Mg3 N8 Si4 Zn1 (P1, No. 1) was studied in PBEsol, where its unit-cell parameter a equals 5.004 angstrom, its cell parameter along the b axis equals 5.266 angstrom and its c-axis lattice parameter equals 6.408 angstrom.